Computed values

scalar-relativistic r2SCAN run on an isolated pair of neutral Fe and Hf atoms, lowest electronic state found finished: gap from the lowest to the next electron configuration found with the atoms 0.7 Å apart = 0.40 eV, gap from the lowest to the next electron configuration found with the atoms 0.8 Å apart = 0.42 eV, gap from the lowest to the next electron configuration found with the atoms 0.9 Å apart = 0.67 eV, gap from the lowest to the next electron configuration found with the atoms 1 Å apart = 0.77 eV, gap from the lowest to the next electron configuration found with the atoms 1.1 Å apart = 0.76 eV, gap from the lowest to the next electron configuration found with the atoms 1.2 Å apart = 0.74 eV
HSE06 ΔSCF on r2SCAN geometries run on amorphous InGaZnO_x (In/Ga/Zn molar ratio 1/3/2), O atom (of a hydroxyl; neighbours Ga at 1.91 Å (which has 4 O), Ga at 1.95 Å (4 O); H at 0.993 Å; 0.99 Å from the defect) at interstitial H (charge +1; as a hydroxyl; nearest metals Ga at 2.4 Å, Ga at 2.5 Å, Ga at 2.5 Å, Ga at 2.7 Å and In at 3.2 Å) (remark: a learned potential made the glass; without the cell's charged background, about 0.2 eV higher per unit of positive charge) finished: XPS chemical shift ΔEb of the O 1s level relative to its mean in the defect-free film = 1.42 eV
r2SCAN with semicore states run on a-InGaO (In:Ga = 1:1), O atom (bonded to 1 In and 2 Ga at 1.82 to 2.16 Å) (the higher in coupling of 2 such), no defects, quench #1 (remark: such values missed their lab check; a learned potential made the glass) finished: ¹⁷O quadrupole coupling constant (C_Q) = 5.58 MHz
rev-vdW-DF2 run on Al(acac)(CH₃) on the Ru(0001) surface, acac: acetylacetonate (remark: this method missed its lab check) finished: E_f (vs. Al(s), CH₄(g), H₂O(g), H₂(g)) = 1.64 eV
optB88-vdW//rev-vdW-DF2 run on Ti(CH3CH(CH3)O)2N adsorbed on N/Ti-terminated TiN(100) (remark: the same calculation in rev-vdW-DF2 missed its lab check) finished: formation energy w.r.t. Ti(s) + CH₄(g) + H₂O(g) + NH₃(g) + H₂(g) = -0.48 eV
r2SCAN + T-matrix and Boltzmann transport run on c-Si, point defect Hf_{Si}, neutral charge state, relaxed off-site Hf, defect density 1e20 cm^-3 (remark: this method missed its lab check) finished: mode-averaged phonon-defect scattering rate at ν = 1 THz = 4.7 ns⁻¹, mode-averaged phonon-defect scattering rate at ν = 1.5 THz = 22 ns⁻¹, mode-averaged phonon-defect scattering rate at ν = 2 THz = 160 ns⁻¹, mode-averaged phonon-defect scattering rate at ν = 3 THz = 140 ns⁻¹, mode-averaged phonon-defect scattering rate at ν = 4 THz = 190 ns⁻¹, mode-averaged phonon-defect scattering rate at ν = 6 THz = 150 ns⁻¹
DFT-LDA run on vacancy-compensated Mg-doped Pca2₁ ZrO₂, Mg on 3.12% of cation sites and vacancies on 1.56% of O sites, ε_biax = -1%, (001) film, one Zr₃₁MgO₆₃ SQS, monodomain, axes: 1 long, 3 along P (P = 0 in fluorite) (remark: not checked against measurements) finished: C44 = 81 GPa, C55 = 88 GPa, C66 = 126 GPa
HSE06 hybrid DFT run on tetragonal polymorph of Hf₀.₅Zr₀.₅O₂ (P42/nmc) with titanium replacing 3.12% of the host cations, cell and ions relaxed to zero stress, single Zr₁₆Hf₁₅TiO₆₄ SQS cell (remark: not checked against measurements) finished: shortest pseudocubic lattice parameter = 5.062 angstrom, intermediate pseudocubic lattice constant = 5.062 angstrom, long-axis lattice parameter of the pseudocubic cell = 5.196 angstrom